compound  space group  method  density [g/cm³]  energy above competing phases [meV/atom]  cohesive energy [eV/atom]
AlGa7Cu8O16  No. 1  r2SCAN  5.66  178  4.56